DFT results

Sn on Hf's site next to interstitial Cu in monoclinic HfO2 in P21/c (charge +3) was studied in DFT-r2SCAN, where its net atomic charge from Bader analysis for one O atom 0.9 Å from the center of the defect equals -1.16 e, its O QTAIM charge (single atom, 2.1 Å from the defect centre, lower-valued of 2 site types there) equals -1.34 e, its Bader charge of one O atom 2.1 Å from the defect center (higher value of the 2 types at that distance) equals -1.16 e, its net atomic charge from Bader analysis for one O atom 2.3 Å from the center of the defect equals -1.28 e, its net atomic charge from Bader analysis for one Hf atom 2.4 Å from the center of the defect equals 2.61 e and its net atomic charge from Bader analysis for one O atom 2.4 Å from the center of the defect equals -1.34 e.
A surface O atom (bonded to 3 La, and to Si of the adsorbate; 0.2 Å below the adsorbate-free surface's top heavy atom) beside the adsorbed product of the step O-H* + Si2Cl6 → O-Si(SiCl3)Cl2* + HCl (SiCl3 = trichlorosilyl) on hydroxylated (0001) surface of hexagonal La₂O₃ with 10.0 OH groups per nm² (at a coverage of 0.83/nm²) was studied in r²SCAN on r²SCAN+rVV10 geometries (remark: one of several forms of this termination; the surface is metastable, as it has a lower form; the product may have lower forms; a little less sure, as it converged slowly), where its O Bader charge (core-hole state, incl. hole charge) equals -0.90 e.